DFT results

INT1 for the aqueous NH<sub>2</sub>O⁻ cleavage of Si-Si in Si(SiH<sub>3</sub>)<sub>3</sub>-SiH<sub>3</sub> (cluster model of silicon), 3 further explicit waters, etchant at 1 mol/L, associative path; at this point: adduct
functional: ωB97M-V/SMD//B3LYP-D4
Si-Si Wiberg bond order (bond to the leaving group): 0.95
IAO partial charge of the central Si: 0.17 e
intrinsic atomic orbital (IAO) charge of the departing silicon: 0.35 e
WBI of the newly formed Si–O bond: 0.33

the intermediate in the aqueous cleavage of the Si-Si bond of SiH3-SiH3 (a cluster model of silicon) by HF2⁻, 1 further explicit water, etchant at 1 mol/L, associative path; at this point: adduct
functional: ωB97M-V/SMD//B3LYP-D4
Si-Si Wiberg bond order (bond to the leaving group): 1
IAO partial charge of the central Si: 0.49 e
intrinsic atomic orbital (IAO) charge of the departing silicon: 0.36 e
WBI of the newly formed Si–F bond: 0.17

the second transition state in the aqueous cleavage of the Si-Si bond of SiF3-SiH2SiH3 (a cluster model of silicon) by F⁻, 3 further explicit waters, etchant at 1 mol/L, associative path; at this point: Si-O forms
functional: ωB97M-V/SMD//B3LYP-D4
Si-Si Wiberg bond order (bond to the leaving group): 0.86
IAO partial charge of the central Si: 1.69 e
intrinsic atomic orbital (IAO) charge of the departing silicon: 0.10 e
Si-O Wiberg bond order (forming bond): 0.13

the first intermediate in the aqueous cleavage of the Si-Si bond of Si(SiH3)(OH)2-SiH3 (a cluster model of silicon) by water, 6 further explicit waters, in pure water, associative path; at this point: adduct
functional: ωB97M-V/SMD//B3LYP-D4
Si-Si Wiberg bond order (bond to the leaving group): 0.78
IAO partial charge of the central Si: 1.18 e
intrinsic atomic orbital (IAO) charge of the departing silicon: 0.18 e